Simulation summary

With PBE+D3, we obtain for ordered Cs0.5K1.5PbO3 (Pm, No. 6) (remark: doubtful: it includes the strain energy of another functional's geometry) an energy of mixing from Cs2PbO3 and K2PbO3 in the Cmcm structure of -0.937 meV/atom.